DFT results

| Compound | Functional | Remark | Separation work [J m⁻²] |
|---|---|---|---|
| Σ17(223)[11̄0] STGB in fcc Ir | r²SCAN | not checked against measurements | 4.28 |
| the Σ13 (320)[001] symmetric tilt grain boundary in rock-salt TiN | RPBE | not checked against measurements | 1.41 |
| the Σ49 (9-14)[11-2] symmetric tilt grain boundary in bcc Mo | RPBE | not checked against measurements | 3.77 |
| the Σ5 (740)/(810)[001] asymmetric tilt grain boundary in fcc Rh | r²SCAN | not checked against measurements | 3.95 |